First-principles data

a fit to the RPA's screening (on r²SCAN's bands) predicts that Ga3AlN4 [Pm] has an inverse screening radius of 1.42 Å⁻¹.
a fit to the RPA's screening (on r²SCAN's bands) predicts that HgSnS3 [C2221] has an inverse screening radius of 1.20 Å⁻¹.
a fit to the RPA's screening (on r²SCAN's bands) gives Zn2(BO3)(OH) [P21] an inverse screening radius of 1.36 Å⁻¹.
a fit to the RPA's screening (on r²SCAN's bands) predicts that tetragonal strontium tungstate has an inverse screening radius of 1.40 Å⁻¹.
a fit to the RPA's screening (on r²SCAN's bands) gives TmGaO3 [No. 62] an inverse screening radius of 1.48 Å⁻¹.
a fit to the RPA's screening (on r²SCAN's bands) gives ordered Mg0.5Cd0.5Se [No. 115] an inverse screening radius of 1.16 Å⁻¹.
a fit to the RPA's screening (on r²SCAN's bands) predicts that CuBC4N4 (copper(I) tetracyanoborate) [No. 215] has an inverse screening radius of 1.22 Å⁻¹.
a fit to the RPA's screening (on r²SCAN's bands) gives TlAlSiO4 [P21/c] an inverse screening radius of 1.29 Å⁻¹.
a fit to the RPA's screening (on r²SCAN's bands) predicts that Ga2SiO5 [P-1] has an inverse screening radius of 1.47 Å⁻¹.
a fit to the RPA's screening (on r²SCAN's bands) predicts that Sn(SO4)2 (tin(IV) sulfate) [No. 15] has an inverse screening radius of 1.39 Å⁻¹.
a fit to the RPA's screening (on r²SCAN's bands) gives Zn3InGaO6 [No. 160] an inverse screening radius of 1.41 Å⁻¹.
a fit to the RPA's screening (on r²SCAN's bands) predicts that Zn2TeS [Cm] has an inverse screening radius of 1.22 Å⁻¹.
a fit to the RPA's screening (on r²SCAN's bands) gives Bi2Te2S [No. 62] an inverse screening radius of 1.17 Å⁻¹.
a fit to the RPA's screening (on r²SCAN's bands) predicts that ordered Mg0.25Hg0.25Zn0.5S [No. 121] has an inverse screening radius of 1.24 Å⁻¹.
a fit to the RPA's screening (on r²SCAN's bands) predicts that tetragonal thallium indium diselenide has an inverse screening radius of 1.19 Å⁻¹.
a fit to the RPA's screening (on r²SCAN's bands) predicts that ordered CdSe0.8S0.2 [No. 156] has an inverse screening radius of 1.17 Å⁻¹.
a fit to the RPA's screening (on r²SCAN's bands) predicts that Cs2Se5 [No. 19] has an inverse screening radius of 1.14 Å⁻¹.
a fit to the RPA's screening (on r²SCAN's bands) gives Cd2ZnTe3 [No. 9] an inverse screening radius of 1.14 Å⁻¹.
a fit to the RPA's screening (on r²SCAN's bands) gives LaNb3O9 [No. 12] an inverse screening radius of 1.33 Å⁻¹.
a fit to the RPA's screening (on r²SCAN's bands) gives zinc-blende ZnS an inverse screening radius of 1.28 Å⁻¹.
a fit to the RPA's screening (on r²SCAN's bands) gives ScInTe3 [No. 36] an inverse screening radius of 1.15 Å⁻¹.
a fit to the RPA's screening (on r²SCAN's bands) gives BaY2Se4 [No. 62] an inverse screening radius of 1.22 Å⁻¹.
a fit to the RPA's screening (on r²SCAN's bands) gives Hg2SiTe4 [No. 82] an inverse screening radius of 1.16 Å⁻¹.
a fit to the RPA's screening (on r²SCAN's bands) predicts that La2SiN3 [No. 12] has an inverse screening radius of 1.33 Å⁻¹.
a fit to the RPA's screening (on r²SCAN's bands) gives KLi2As [No. 59] an inverse screening radius of 1.07 Å⁻¹.
a fit to the RPA's screening (on r²SCAN's bands) predicts that Hf2ZrGeO8 [No. 121] has an inverse screening radius of 1.50 Å⁻¹.
a fit to the RPA's screening (on r²SCAN's bands) predicts that zinc-blende CdSe [F-43m] has an inverse screening radius of 1.17 Å⁻¹.
a fit to the RPA's screening (on r²SCAN's bands) predicts that Y4Al4O11 [No. 1] has an inverse screening radius of 1.44 Å⁻¹.
a fit to the RPA's screening (on r²SCAN's bands) gives Li2PbMgO4 [No. 31] an inverse screening radius of 1.28 Å⁻¹.
a fit to the RPA's screening (on r²SCAN's bands) gives ordered Mg0.5Hg0.5O [No. 166] an inverse screening radius of 1.34 Å⁻¹.
a fit to the RPA's screening (on r²SCAN's bands) predicts that RbLaSe4 [P4/nbm] has an inverse screening radius of 1.20 Å⁻¹.
a fit to the RPA's screening (on r²SCAN's bands) predicts that La2Hf2O5S2 [No. 139] has an inverse screening radius of 1.34 Å⁻¹.